Relaxed structures from a DFT study of these cases:
- an O vacancy with added H near the interface of amorphous HfO2 on amorphous SiO2 (model 2)
- an O vacancy near the interface of amorphous HfO2 on amorphous SiO2 (model 2)

They can include metastable forms and reference structures, such as a clean host or a free molecule. Learned potentials proposed many of the starting structures, and made any amorphous part.

A periodic cell (Hf40O150Si35), relaxed in r2SCAN:
225
Lattice="11 0 0 0 11 0 0 0 24.807" pbc="T T T"
O 3.114 1.664 0.022
O 2.46 5.81 0.039
Hf 7.715 1.767 0.321
O 7.236 8.019 0.512
O 4.943 9.363 0.453
O 2.422 9.874 0.473
Hf 1.394 0.718 0.663
O 0.768 7.652 0.686
O 8.704 3.326 1.053
Hf 6.606 4.494 1.11
O 5.304 6.152 1.224
Hf 8.603 9.279 1.302
O 4.509 3.833 1.504
Hf 10.52 4.182 1.5
Hf 4.492 1.852 1.645
O 0.289 2.2 1.594
O 8.23 0.234 1.725
Hf 3.337 5.535 1.758
Hf 5.386 8.037 1.857
O 6.507 2.259 2.015
O 3.358 7.716 2.028
O 1.53 4.486 2.21
Hf 1.517 8.692 2.162
O 0.636 10.662 2.224
O 9.96 8.566 2.453
O 2.723 1.246 2.606
O 7.372 5.223 2.69
O 6.823 9.247 2.832
O 5.083 0.32 2.927
O 10.209 5.527 2.971
Hf 7.045 0.392 3.357
Hf 0.645 1.381 3.51
O 1.158 7.235 3.584
O 3.204 5.511 3.881
O 5.365 7.272 3.952
Hf 10.108 7.354 4.011
Hf 1.135 5.153 4.07
O 10.87 3.18 4.233
O 2.281 9.66 4.155
Hf 3.594 0.218 4.354
Hf 7.25 5.519 4.573
O 7.515 1.796 4.707
O 8.218 7.351 4.679
O 10.207 0.738 4.785
O 7.914 10.169 4.906
O 5.535 4.486 5.028
Hf 6.506 8.645 5.02
O 1.932 1.373 5.053
O 4.405 1.957 5.071
O 10.738 8.914 5.24
O 5.002 10.034 5.255
O 8.149 4.077 5.445
Hf 4.359 6.137 5.438
O 10.83 6.042 5.477
Hf 9.423 2.555 5.639
O 1.847 4.434 5.867
Hf 6.133 2.7 5.971
Hf 1.667 8.975 5.958
O 6.357 6.696 6.133
Hf 9.49 10.348 6.14
O 3.071 7.526 6.207
Hf 2.823 2.768 6.253
O 2.847 10.44 6.814
O 6.398 8.94 7.043
O 6.009 0.944 7.063
O 8.896 1.042 7.106
O 4.491 3.224 7.249
O 10.084 3.704 7.197
Hf 0.196 5.419 7.312
O 8.999 8.863 7.524
O 0.369 10.101 7.464
Hf 4.895 10.256 7.522
O 4.426 5.753 7.598
O 1.024 7.484 7.716
O 1.879 2.14 7.833
O 7.146 3.273 7.752
Hf 7.543 7.334 7.764
O 9.416 6.311 7.976
O 1.926 5.019 8.361
Hf 2.993 6.861 8.354
Hf 1.746 0.176 8.662
Hf 7.321 1.249 8.713
Hf 5.346 4.155 8.824
O 7.023 5.544 8.81
Hf 10.562 8.543 8.756
O 3.959 8.651 8.772
Hf 8.759 4.309 8.888
O 3.658 0.509 9.079
O 6.121 10.579 9.11
O 10.76 4.562 9.486
O 7.221 8.068 9.523
O 8.863 2.418 9.624
Hf 1.545 3.376 9.565
O 5.896 2.36 9.718
O 0.561 1.506 9.775
O 3.56 3.457 10.011
O 1.694 9.527 10.01
O 10.248 9.992 10.179
O 8.058 0.149 10.39
O 2.949 6.774 10.414
O 10.758 7.393 10.413
O 5.19 5.35 10.483
Hf 9.856 0.991 10.834
Hf 4.444 1.379 10.808
O 8.68 5.365 10.764
Hf 3.525 8.732 10.827
Hf 6.598 9.601 10.796
Hf 6.852 6.465 10.932
O 5.355 7.972 11.248
O 4.642 10.358 11.24
O 1.514 4.492 11.287
Hf 10.644 5.418 11.382
Hf 3.492 5.034 11.625
Hf 0.258 8.988 11.738
O 2.683 1.656 11.764
O 7.947 8.068 11.83
O 10.012 3.337 11.928
O 0.39 0.361 12.228
O 5.957 1.298 12.169
O 2.168 9.005 12.625
O 8.652 1.338 12.711
O 0.351 7.044 12.74
O 4.766 3.952 12.772
O 6.541 5.907 12.812
Si 1.646 1.168 12.905
O 7.243 10.136 12.885
O 7.478 3.54 13.042
Si 7.12 0.771 13.074
Si 8.952 2.946 13.069
O 9.819 9.367 13.062
Si 8.312 8.86 13.168
O 2.769 5.997 13.26
Si 6.164 4.468 13.4
O 0.343 4.903 13.738
O 1.164 2.409 13.831
Si 1.301 6.252 13.829
O 2.432 0.206 13.958
Si 2.353 9.622 14.152
O 9.681 3.068 14.513
O 7.932 8.136 14.541
O 6.921 1.059 14.635
Si 0.249 3.495 14.561
O 3.711 8.982 14.714
O 6.116 4.461 15.022
O 1.123 9.313 15.182
O 1.299 6.795 15.364
O 8.363 5.765 15.686
O 5.934 9.877 15.773
Si 6.092 0.469 15.877
Si 8.494 7.387 15.859
O 4.6 1.105 15.985
O 10.007 7.869 16.032
Si 4.625 8.958 16.032
O 0.729 3.847 16.053
Si 0.597 8.07 16.104
Si 7.173 4.76 16.197
O 5.125 7.464 16.327
O 7.716 3.379 16.834
O 2.623 2.418 17.047
O 6.909 0.891 17.204
O 7.599 7.787 17.157
Si 4.08 1.832 17.347
O 3.792 9.486 17.31
Si 1.353 3.321 17.437
O 6.4 5.479 17.425
Si 6.174 7.06 17.498
O 0.915 8.262 17.687
Si 6.832 2.41 17.78
O 5.26 2.865 17.772
O 0.147 2.556 18.228
O 1.909 4.47 18.45
O 3.948 0.783 18.571
Si 3.593 10.227 18.734
O 5.571 7.448 18.912
Si 0.818 9.056 19.117
O 10.529 10.036 19.25
O 2.074 10.052 19.194
O 7.416 2.372 19.259
O 9.595 4.307 19.559
Si 10.575 3.001 19.684
O 4.538 9.626 19.887
Si 2.051 4.373 20.074
O 8.136 10.905 20.125
Si 5.199 8.216 20.266
Si 8.128 1.491 20.396
O 9.716 1.862 20.416
O 0.809 8.09 20.42
O 3.499 3.83 20.536
O 7.833 6.191 20.523
O 9.018 8.451 20.496
Si 9.443 9.992 20.451
O 0.879 3.361 20.586
O 1.834 5.806 20.732
Si 9.055 5.165 20.829
O 6.53 8.491 21.115
O 4.248 7.28 21.164
O 10.282 6.063 21.319
Si 7.886 7.641 21.267
Si 0.717 6.776 21.366
O 5.934 4.114 21.624
O 7.34 1.882 21.749
Si 4.355 3.932 21.905
O 10.008 10.386 21.91
O 8.541 4.179 22.008
Si 7.178 3.385 22.362
O 4.207 2.456 22.625
O 3.889 5.257 22.741
Si 4.282 6.857 22.732
O 0.993 7.002 22.933
O 8.214 7.504 22.85
O 3.873 10.728 23.221
O 5.76 6.949 23.351
O 3.456 8.057 23.49
Si 9.961 10.826 23.46
Si 4.231 1.244 23.681
O 0.399 0.448 23.845
O 8.843 0.951 23.777
O 6.862 3.235 23.946
Si 7.221 6.995 24.024
Si 3.672 9.46 24.286
Si 1.01 6.43 24.466
O 9.581 9.609 24.47
O 7.628 5.592 24.628
O 5.518 1.189 24.703
O 10.909 5.249 24.727

A periodic cell (HHf40O150Si35, charge +1), relaxed in r2SCAN:
226
Lattice="11 0 0 0 11 0 0 0 24.807" pbc="T T T"
O 3.158 1.689 0.004
Hf 7.758 1.803 0.297
O 2.431 9.91 0.446
O 7.276 8.077 0.486
O 4.965 9.432 0.484
Hf 1.434 0.781 0.671
O 0.766 7.617 0.711
O 8.793 3.351 1.013
Hf 6.68 4.547 1.062
O 5.353 6.195 1.137
Hf 8.661 9.296 1.295
O 4.559 3.878 1.407
Hf 10.582 4.215 1.453
Hf 4.583 1.913 1.592
Hf 3.395 5.572 1.612
O 8.284 0.256 1.734
O 0.327 2.234 1.681
Hf 5.439 8.051 1.839
O 6.569 2.387 1.945
O 3.382 7.757 1.932
Hf 1.573 8.732 2.08
O 1.594 4.522 2.152
O 0.675 10.683 2.22
O 9.96 8.518 2.493
O 2.796 1.288 2.587
O 7.455 5.349 2.619
O 5.232 0.399 2.894
O 6.862 9.249 2.854
O 10.348 5.51 2.997
Hf 7.173 0.383 3.404
Hf 0.691 1.36 3.562
O 3.282 5.67 3.668
O 1.227 7.379 3.752
O 5.416 7.221 3.908
Hf 1.307 5.125 4.042
Hf 10.085 7.281 4.014
O 2.371 9.636 4.011
Hf 3.693 0.188 4.2
O 0.193 3.188 4.456
Hf 7.242 5.519 4.518
O 7.551 1.877 4.716
O 8.237 7.343 4.747
O 10.175 0.785 4.758
O 5.611 4.365 4.982
Hf 6.46 8.604 5.018
O 7.862 10.18 4.97
O 1.995 1.119 5.122
O 4.387 1.871 5.085
O 8.459 4.247 5.235
O 10.664 8.877 5.292
O 4.923 9.98 5.254
Hf 4.319 5.913 5.411
O 0.068 6.033 5.512
Hf 1.642 8.569 5.53
O 2.512 4.496 5.626
Hf 9.467 2.627 5.68
Hf 6.1 2.582 5.999
O 6.306 6.623 6.121
O 3.098 7.369 6.168
Hf 9.486 10.389 6.205
Hf 2.846 2.688 6.256
H 2.219 10.971 6.257
O 2.581 10.203 6.777
O 5.998 0.844 7.043
O 8.863 1.113 7.097
O 6.266 8.88 7.052
O 4.471 3.123 7.269
O 10.027 3.791 7.267
Hf 0.042 5.58 7.422
O 8.851 8.929 7.534
Hf 4.803 10.194 7.555
O 0.106 10.265 7.639
O 7.15 3.26 7.671
O 4.395 5.681 7.651
O 0.974 7.557 7.725
O 1.751 2.116 7.79
Hf 7.435 7.333 7.776
O 9.363 6.485 8.058
O 1.817 5.007 8.208
Hf 2.95 6.85 8.315
Hf 7.284 1.208 8.704
Hf 1.542 0.158 8.795
Hf 5.304 4.161 8.818
O 7.001 5.508 8.819
O 3.891 8.627 8.757
Hf 10.445 8.571 8.751
O 3.544 0.475 8.946
Hf 8.71 4.264 8.956
O 6.018 10.578 9.125
Hf 1.474 3.409 9.493
O 10.697 4.618 9.508
O 7.09 8.053 9.534
O 5.851 2.334 9.651
O 8.78 2.403 9.663
O 0.474 1.57 9.828
O 3.49 3.459 9.948
O 1.663 9.538 10.073
O 10.215 10.012 10.221
O 8.002 0.109 10.361
O 2.902 6.712 10.358
O 10.709 7.421 10.427
O 5.167 5.304 10.509
Hf 4.384 1.315 10.699
O 8.633 5.369 10.798
Hf 6.508 9.585 10.818
Hf 9.786 0.967 10.882
Hf 3.452 8.657 10.869
Hf 6.81 6.446 10.968
O 4.53 10.32 11.189
O 1.463 4.472 11.255
O 5.284 7.945 11.299
Hf 10.602 5.416 11.43
Hf 3.449 4.984 11.622
O 2.663 1.612 11.708
O 7.883 8.079 11.826
Hf 0.21 8.979 11.762
O 9.95 3.356 11.942
O 5.905 1.247 12.067
O 0.356 0.362 12.236
O 2.139 8.969 12.636
O 8.59 1.339 12.697
O 4.716 3.944 12.802
O 6.5 5.896 12.839
O 0.296 7.045 12.757
Si 1.635 1.164 12.881
O 7.176 10.14 12.881
Si 7.044 0.78 13.038
Si 8.905 2.945 13.09
O 7.424 3.523 13.07
O 9.756 9.389 13.056
O 2.722 6.002 13.217
Si 8.255 8.87 13.169
Si 6.113 4.461 13.435
O 0.315 4.9 13.726
O 1.17 2.423 13.792
Si 1.27 6.255 13.831
O 2.427 0.201 13.924
Si 2.339 9.621 14.15
O 9.675 3.038 14.514
O 7.894 8.138 14.537
O 6.827 1.109 14.582
Si 0.241 3.484 14.551
O 3.69 8.981 14.718
O 6.077 4.463 15.053
O 1.093 9.326 15.16
O 1.291 6.806 15.356
O 8.336 5.774 15.67
O 5.921 9.902 15.73
Si 6.06 0.494 15.854
Si 8.476 7.394 15.851
O 4.572 1.124 15.993
O 0.729 3.853 16.033
O 9.993 7.869 16.003
Si 4.626 8.974 16.024
Si 0.579 8.084 16.09
Si 7.155 4.772 16.209
O 5.13 7.482 16.32
O 7.727 3.398 16.831
O 2.641 2.482 17.055
O 6.915 0.906 17.159
O 7.599 7.803 17.156
O 3.816 9.52 17.307
Si 4.084 1.87 17.355
Si 1.356 3.365 17.434
O 6.397 5.498 17.44
Si 6.172 7.08 17.499
O 0.906 8.295 17.664
Si 6.85 2.414 17.767
O 5.283 2.883 17.77
O 0.163 2.584 18.225
O 1.893 4.529 18.446
O 3.947 0.825 18.578
Si 3.613 10.265 18.729
O 5.569 7.482 18.907
Si 0.833 9.094 19.091
O 7.439 2.357 19.243
O 2.095 10.075 19.178
O 10.557 10.087 19.242
O 9.604 4.331 19.541
Si 10.592 3.031 19.68
O 4.566 9.678 19.882
Si 2.062 4.418 20.069
O 8.171 10.921 20.164
Si 5.222 8.266 20.256
Si 8.158 1.51 20.398
O 9.742 1.89 20.421
O 0.828 8.119 20.385
O 3.517 3.871 20.515
O 7.853 6.227 20.513
O 9.061 8.478 20.47
Si 9.49 10.018 20.456
O 0.893 3.403 20.582
Si 9.076 5.199 20.806
O 1.864 5.841 20.76
O 6.563 8.533 21.091
O 4.266 7.34 21.161
Si 7.918 7.685 21.239
O 10.306 6.09 21.294
Si 0.729 6.823 21.341
O 5.967 4.138 21.596
O 7.372 1.915 21.749
Si 4.387 3.967 21.873
O 10.082 10.382 21.92
O 8.573 4.218 21.994
Si 7.213 3.423 22.341
O 4.235 2.49 22.6
O 3.95 5.293 22.722
Si 4.329 6.895 22.716
O 8.262 7.577 22.825
O 0.967 7.103 22.913
O 3.912 10.753 23.21
O 5.814 6.995 23.319
O 3.508 8.083 23.509
Si 10.012 10.836 23.462
Si 4.267 1.276 23.648
O 8.843 0.908 23.769
O 0.415 0.535 23.871
O 6.918 3.284 23.934
Si 7.274 7.05 23.99
Si 3.717 9.495 24.282
Si 1.007 6.459 24.407
O 9.696 9.619 24.503
O 7.706 5.651 24.588
O 5.565 1.228 24.665
O 10.922 5.261 24.666
O 2.46 5.834 24.735

A periodic cell (HHf40O150Si35, net moment 1 μB), relaxed in r2SCAN:
226
Lattice="11 0 0 0 11 0 0 0 24.807" pbc="T T T"
Hf 7.719 1.768 0.31
O 4.962 9.37 0.428
O 2.429 9.883 0.443
O 7.246 8.022 0.485
Hf 1.405 0.72 0.66
O 0.729 7.673 0.7
O 8.716 3.331 1.04
Hf 6.632 4.5 1.095
O 5.315 6.158 1.144
Hf 8.607 9.268 1.294
O 4.52 3.837 1.42
Hf 10.526 4.198 1.479
Hf 4.514 1.857 1.6
O 0.287 2.206 1.613
Hf 3.355 5.541 1.62
O 8.22 0.224 1.716
Hf 5.399 8.025 1.829
O 3.366 7.748 1.947
O 6.512 2.296 1.981
O 1.544 4.494 2.147
Hf 1.545 8.692 2.154
O 0.648 10.65 2.218
O 9.882 8.522 2.512
O 2.744 1.24 2.558
O 7.371 5.27 2.678
O 6.828 9.212 2.833
O 5.113 0.311 2.872
O 10.232 5.489 2.995
Hf 7.063 0.356 3.364
Hf 0.653 1.382 3.513
O 1.143 7.243 3.579
O 3.25 5.66 3.66
O 5.396 7.206 3.908
Hf 1.25 5.163 4.017
Hf 10.103 7.3 4.037
O 2.284 9.633 4.149
Hf 3.612 0.19 4.275
O 0.007 3.201 4.33
Hf 7.181 5.517 4.571
O 10.168 0.751 4.723
O 7.538 1.771 4.685
O 8.235 7.294 4.827
O 7.878 10.133 4.913
O 1.982 1.312 5.016
O 4.461 1.888 5.049
O 5.495 4.426 5.008
Hf 6.45 8.6 5.005
O 4.968 10.004 5.226
O 10.711 8.881 5.273
O 8.103 4.052 5.417
Hf 4.24 6.008 5.405
O 10.976 5.973 5.502
O 2.43 4.524 5.633
Hf 9.47 2.583 5.663
Hf 6.187 2.675 5.958
Hf 1.652 8.962 5.955
O 6.247 6.667 6.136
Hf 9.466 10.368 6.119
Hf 2.915 2.723 6.194
O 3.043 7.491 6.198
H 0.301 2.027 6.792
O 2.804 10.4 6.86
O 6.031 0.909 7.044
O 6.312 8.925 7.035
O 8.882 1.081 7.09
O 9.944 3.872 7.233
O 4.523 3.136 7.257
Hf 0.057 5.586 7.413
O 8.88 8.978 7.533
O 0.31 10.116 7.471
Hf 4.855 10.263 7.517
O 4.376 5.695 7.634
Hf 7.459 7.372 7.749
O 0.995 7.553 7.745
O 1.819 2.169 7.762
O 7.133 3.264 7.765
O 9.407 6.553 8.073
O 1.826 5.028 8.239
Hf 2.974 6.864 8.332
Hf 1.704 0.165 8.672
Hf 7.287 1.237 8.714
Hf 10.453 8.561 8.733
Hf 5.328 4.16 8.805
O 7.018 5.55 8.79
O 3.936 8.639 8.78
Hf 8.711 4.277 8.944
O 3.617 0.557 9.047
O 6.064 10.592 9.121
Hf 1.5 3.417 9.506
O 10.708 4.608 9.498
O 7.131 8.079 9.517
O 5.87 2.359 9.718
O 8.825 2.414 9.652
O 0.532 1.547 9.753
O 3.509 3.488 9.959
O 1.707 9.588 10.051
O 10.243 10.015 10.168
O 8.038 0.134 10.379
O 2.92 6.752 10.387
O 10.746 7.425 10.415
O 5.183 5.341 10.484
Hf 9.844 0.981 10.833
Hf 4.414 1.374 10.789
O 8.649 5.389 10.789
Hf 3.5 8.708 10.838
Hf 6.553 9.615 10.805
Hf 6.827 6.474 10.938
O 4.586 10.36 11.223
O 1.481 4.504 11.253
O 5.326 7.977 11.289
Hf 10.619 5.437 11.406
Hf 3.471 5.018 11.603
Hf 0.256 8.994 11.719
O 2.679 1.69 11.77
O 7.93 8.088 11.809
O 9.991 3.374 11.934
O 5.943 1.276 12.14
O 0.379 0.395 12.216
O 2.155 8.995 12.629
O 8.641 1.352 12.697
O 0.335 7.055 12.742
O 4.747 3.947 12.761
O 6.518 5.913 12.817
Si 1.637 1.192 12.901
O 7.231 10.146 12.886
O 7.455 3.54 13.037
O 9.81 9.39 13.033
Si 7.108 0.782 13.061
Si 8.935 2.961 13.068
Si 8.307 8.874 13.148
O 2.756 5.997 13.233
Si 6.14 4.47 13.396
O 0.335 4.916 13.739
O 1.154 2.422 13.841
Si 1.298 6.263 13.821
O 2.419 0.215 13.941
Si 2.34 9.633 14.145
O 9.667 3.079 14.512
O 7.939 8.14 14.518
O 6.902 1.088 14.617
Si 0.235 3.51 14.567
O 3.698 8.999 14.71
O 6.097 4.456 15.019
O 1.107 9.33 15.172
O 1.316 6.813 15.352
O 8.349 5.767 15.661
O 5.926 9.901 15.749
Si 8.493 7.388 15.836
Si 6.083 0.492 15.863
O 4.593 1.131 15.983
O 10.01 7.855 16.012
Si 4.623 8.977 16.019
O 0.714 3.867 16.059
Si 0.596 8.079 16.09
Si 7.16 4.766 16.186
O 5.127 7.483 16.306
O 7.716 3.393 16.828
O 2.638 2.475 17.053
O 7.603 7.797 17.133
O 6.909 0.903 17.187
Si 4.083 1.86 17.349
O 3.801 9.505 17.303
Si 1.351 3.354 17.443
O 6.393 5.495 17.411
Si 6.176 7.077 17.478
O 0.913 8.28 17.669
Si 6.84 2.418 17.775
O 5.271 2.88 17.778
O 0.164 2.561 18.232
O 1.881 4.513 18.462
O 3.941 0.805 18.565
Si 3.597 10.246 18.727
O 5.578 7.478 18.889
Si 0.82 9.074 19.099
O 2.077 10.066 19.18
O 10.534 10.055 19.242
O 7.431 2.369 19.25
O 9.588 4.302 19.538
Si 10.579 3.007 19.682
O 4.542 9.646 19.88
Si 2.043 4.402 20.087
O 8.145 10.905 20.124
Si 5.208 8.235 20.25
Si 8.14 1.491 20.391
O 9.727 1.861 20.414
O 0.812 8.097 20.39
Si 9.453 9.994 20.447
O 3.497 3.85 20.521
O 7.828 6.197 20.502
O 9.027 8.452 20.471
O 0.873 3.382 20.592
Si 9.049 5.169 20.804
O 1.838 5.82 20.782
O 4.26 7.285 21.137
O 6.541 8.506 21.096
Si 7.893 7.648 21.245
O 10.279 6.068 21.279
Si 0.699 6.804 21.356
O 5.945 4.109 21.598
O 7.352 1.883 21.742
Si 4.366 3.936 21.883
O 10.018 10.373 21.91
O 8.546 4.186 21.989
Si 7.187 3.388 22.348
O 4.213 2.457 22.594
O 3.918 5.261 22.728
Si 4.3 6.864 22.706
O 8.232 7.511 22.826
O 0.911 7.089 22.924
O 3.885 10.725 23.191
O 5.783 6.96 23.312
O 3.47 8.06 23.465
Si 9.973 10.819 23.46
Si 4.236 1.242 23.648
O 0.399 0.469 23.843
O 8.838 0.929 23.772
O 6.877 3.24 23.931
Si 7.237 6.997 23.998
Si 3.687 9.463 24.266
Si 0.951 6.48 24.441
O 9.617 9.602 24.48
O 7.65 5.596 24.603
O 5.528 1.19 24.668
O 10.861 5.29 24.712
O 3.119 1.662 24.794
O 2.407 5.847 24.752

A periodic cell (HHf40O150Si35, net moment 1 μB), relaxed in r2SCAN:
226
Lattice="11 0 0 0 11 0 0 0 24.807" pbc="T T T"
Hf 7.712 1.751 0.311
O 4.962 9.367 0.432
O 2.423 9.883 0.448
O 7.257 8.027 0.492
Hf 1.397 0.719 0.663
O 0.74 7.655 0.692
O 8.715 3.315 1.017
Hf 6.62 4.498 1.048
O 5.33 6.173 1.158
Hf 8.62 9.263 1.324
O 4.532 3.834 1.398
Hf 10.53 4.18 1.456
Hf 4.5 1.852 1.603
O 0.276 2.196 1.627
Hf 3.372 5.548 1.618
O 8.245 0.23 1.721
Hf 5.41 8.044 1.855
O 6.502 2.238 1.995
O 3.368 7.755 1.961
O 1.558 4.48 2.133
Hf 1.526 8.685 2.151
O 0.648 10.652 2.224
O 9.954 8.534 2.501
O 2.728 1.258 2.564
O 7.364 5.163 2.665
O 6.87 9.233 2.807
O 5.08 0.267 2.852
O 10.254 5.47 2.967
Hf 7.035 0.358 3.334
Hf 0.657 1.367 3.525
O 1.156 7.237 3.585
O 3.257 5.649 3.656
O 5.409 7.191 3.921
Hf 1.252 5.166 3.99
Hf 10.095 7.28 4.017
O 2.25 9.644 4.172
Hf 3.61 0.171 4.278
O 10.993 3.179 4.346
Hf 7.135 5.524 4.532
O 8.213 7.251 4.642
O 7.533 1.796 4.666
O 10.19 0.741 4.771
O 7.843 10.179 4.926
O 1.989 1.312 5.039
O 4.466 1.916 5.004
O 5.448 4.413 5.042
Hf 6.478 8.601 5.092
O 10.657 8.848 5.306
O 4.936 10.056 5.282
O 8.074 4.079 5.442
Hf 4.248 6.052 5.394
O 10.966 5.958 5.487
Hf 9.401 2.583 5.604
O 2.406 4.528 5.626
Hf 6.185 2.69 5.953
Hf 1.611 8.948 5.963
Hf 2.957 2.753 6.132
O 6.247 6.654 6.125
Hf 9.419 10.348 6.134
O 3.007 7.487 6.215
O 2.729 10.357 6.935
O 6.045 0.928 7.04
O 8.905 1.107 7.08
O 6.131 8.91 7.144
O 10.069 3.743 7.206
O 4.486 3.106 7.295
H 0.658 2.368 7.395
Hf 0.075 5.555 7.388
O 0.267 10.09 7.495
Hf 4.795 10.312 7.523
O 1.592 2.204 7.624
O 4.37 5.711 7.638
O 8.833 9.016 7.621
Hf 7.42 7.419 7.704
O 7.128 3.291 7.762
O 0.968 7.523 7.771
O 9.387 6.485 8.02
O 1.833 5 8.264
Hf 2.964 6.877 8.347
Hf 7.267 1.275 8.714
Hf 10.415 8.538 8.741
Hf 1.639 0.068 8.754
Hf 5.322 4.201 8.808
O 7.003 5.566 8.813
O 3.876 8.653 8.841
Hf 8.705 4.315 8.919
O 3.501 0.678 9.019
O 5.957 10.709 9.18
O 10.703 4.624 9.505
O 7.081 8.117 9.527
O 8.819 2.443 9.645
Hf 1.506 3.456 9.602
O 0.535 1.571 9.73
O 5.86 2.405 9.724
O 3.503 3.525 9.975
O 1.699 9.566 10.107
O 10.272 10.042 10.15
O 8.04 0.131 10.341
O 2.897 6.734 10.407
O 10.694 7.432 10.437
O 5.17 5.369 10.497
Hf 9.825 1.001 10.816
Hf 4.405 1.373 10.758
O 8.635 5.382 10.779
Hf 6.52 9.639 10.792
Hf 6.826 6.503 10.918
Hf 3.49 8.674 10.897
O 4.51 10.37 11.223
O 1.462 4.521 11.296
O 5.322 7.996 11.345
Hf 10.582 5.456 11.412
Hf 3.478 5.03 11.632
Hf 0.228 9.004 11.738
O 2.666 1.729 11.751
O 7.947 8.094 11.8
O 9.987 3.372 11.932
O 5.944 1.255 12.101
O 0.372 0.419 12.2
O 8.632 1.347 12.683
O 2.119 8.99 12.66
O 4.755 3.97 12.783
O 6.545 5.922 12.807
O 0.304 7.065 12.752
Si 1.633 1.214 12.886
O 7.212 10.146 12.877
Si 7.096 0.782 13.047
O 7.453 3.534 13.035
O 9.792 9.423 13.046
Si 8.932 2.954 13.066
Si 8.294 8.88 13.144
O 2.735 6.017 13.246
Si 6.16 4.49 13.398
O 1.155 2.442 13.831
O 0.312 4.93 13.754
Si 1.274 6.279 13.831
O 2.415 0.233 13.921
Si 2.326 9.655 14.159
O 9.664 3.068 14.51
O 7.93 8.147 14.515
O 6.882 1.1 14.597
Si 0.228 3.515 14.568
O 3.688 9.022 14.715
O 6.12 4.481 15.02
O 1.102 9.368 15.2
O 1.292 6.841 15.356
O 8.366 5.788 15.68
O 5.924 9.91 15.744
Si 8.488 7.413 15.843
Si 6.077 0.502 15.854
O 4.587 1.137 15.982
O 9.997 7.902 16.024
Si 4.618 8.991 16.021
O 0.708 3.866 16.06
Si 0.585 8.109 16.104
Si 7.175 4.786 16.195
O 5.117 7.494 16.304
O 7.725 3.41 16.835
O 2.635 2.475 17.052
O 7.588 7.82 17.134
O 6.915 0.918 17.168
Si 4.083 1.868 17.349
O 3.802 9.52 17.308
Si 1.348 3.354 17.444
O 6.395 5.511 17.413
Si 6.165 7.091 17.478
O 0.912 8.289 17.682
Si 6.844 2.428 17.769
O 5.275 2.889 17.769
O 0.161 2.562 18.234
O 1.881 4.514 18.458
O 3.947 0.817 18.57
Si 3.599 10.26 18.733
O 5.561 7.486 18.888
Si 0.822 9.088 19.109
O 7.431 2.366 19.245
O 2.079 10.081 19.185
O 10.536 10.068 19.248
O 9.587 4.305 19.542
Si 10.577 3.009 19.685
O 4.542 9.658 19.886
Si 2.042 4.404 20.082
O 8.143 10.907 20.127
Si 5.203 8.244 20.252
Si 8.139 1.493 20.39
O 9.726 1.864 20.417
O 0.814 8.109 20.398
Si 9.452 9.995 20.45
O 3.496 3.854 20.518
O 7.827 6.199 20.504
O 9.026 8.454 20.458
O 0.874 3.386 20.591
Si 9.049 5.173 20.807
O 1.838 5.827 20.767
O 4.256 7.296 21.142
O 6.541 8.511 21.089
Si 7.893 7.654 21.241
O 10.279 6.074 21.279
Si 0.701 6.808 21.353
O 5.943 4.109 21.595
O 7.347 1.887 21.737
Si 4.364 3.939 21.882
O 10.015 10.362 21.916
O 8.545 4.189 21.991
Si 7.184 3.389 22.346
O 4.205 2.46 22.593
O 3.922 5.266 22.724
Si 4.301 6.871 22.71
O 8.232 7.529 22.822
O 0.925 7.082 22.919
O 3.877 10.725 23.195
O 5.785 6.969 23.313
O 3.468 8.062 23.471
Si 9.961 10.811 23.466
Si 4.226 1.244 23.647
O 8.818 0.916 23.761
O 0.383 0.474 23.851
O 6.87 3.238 23.929
Si 7.241 7.016 23.997
Si 3.685 9.463 24.274
Si 0.967 6.465 24.431
O 9.61 9.601 24.492
O 7.655 5.607 24.587
O 5.517 1.193 24.665
O 10.881 5.269 24.689
O 2.426 5.842 24.748
O 3.109 1.663 24.795
